Calculated properties

(10-10) 180° domain wall in wurtzite AlN, IDB* wall with zigzag geometry
functional: LDA on r2SCAN+rVV10 geometries
remark: not checked against measurements
domain wall energy per unit area: 265.7 mJ/m²
energy barrier for domain-wall motion by one step, per unit area: 517.7 mJ/m²

(010) 180° domain wall in orthorhombic Pca21 Hf0.5Zr0.5O2, with the tetragonal pattern kept and the polar layers in register, cations ordered in planes that alternate along c, at -1% biaxial strain across the polar axis
functional: r2SCAN+rVV10
remark: not checked against measurements
domain wall energy per unit area: 410.1 mJ/m²
barrier for rigid one-step wall motion, O staying in its cation tetrahedron: 29.5 mJ/m²
threshold electric field for barrierless motion of the entire domain wall at 0 K (O stays in its cation tetrahedron): 2.3 MV/cm
ΔP across the wall (O staying in its cation tetrahedron): 114.2 μC cm⁻²
expansion perpendicular to the domain wall: 9 pm

the 180° domain wall on (10-10) in wurtzite ZnSe, the zigzag inversion boundary IDB*
functional: DFT (r2SCAN)
remark: not checked against measurements
domain wall energy per unit area: 134.5 mJ/m²
energy barrier for domain-wall motion by one step, per unit area: 231.4 mJ/m²
ΔP across the domain wall: 115.3 μC cm⁻²

(100) 180° domain wall in orthorhombic Pca21 ZrO2, tetragonal motif preserved, 0.5 u.c. polar-layer shift, strains εaa = 0% and εbb = -3% transverse to the polarization
functional: DFT-PBEsol
remark: not checked against measurements
domain wall energy per unit area: 472.9 mJ/m²
ΔP across the wall (O staying in its cation tetrahedron): 121.6 μC cm⁻²